Simulation summary

| Compound | Symmetry | Theory | Color coordinate L* | a* (CIELAB colour) | Yellowness (b*) | CIELAB chroma |
|---|---|---|---|---|---|---|
| ZrCo2Ga3 | P6/mmm | r²SCAN | 74 | 0.00 | 6 | 6 |